Crystal; Space group; Method; Lattice constant a [Å]; Density [g/cm³]; Mean distance to the nearest neighbour [Å]
PtSiTi; F-43m, No. 216; PBE; 5.897; 8.781; 2.553